DFT results

[PBEsol] Q³ α-cristobalite SiO2(101) surface (4.9 SiOH nm⁻²), band of the bend of OH bonded to Si (mixed with the Si-O stretch of OH bonded to Si; motion of the slab's own bonds; the higher in wavenumber of 2 such; 4 modes per cell) at the reacting site before the step O-SiMe3* + Al2Me6 → O-Al2Me5* + SiMe4 (earlier: SiMe3(NMe2) binds at O-H and loses NMe2 as HNMe2), 1.6 nm² supercell (remark: not checked against measurements): infrared intensity (per cell, field normal to the surface) = 47 km/mol